DFT results

The carbon-nitrogen pair (C_{O}–N_{O}) in HfO2 (hafnium oxide) (space group Pca21) (charge 0, spin 1/2, on the O site with 4 Hf at a mean 2.18 Å and the O site with 4 Hf at a mean 2.18 Å, about C1 symmetry, nucleus: Hf with 6 O at 2.02 to 2.25 Å and 1 N at 2.53 Å, 3.6 Å from the atom with the most spin) was studied in r²SCAN on HSE06 geometries (remark: the electron may be partly the host's own), where its local spin population from Voronoi analysis equals 0.023 electrons.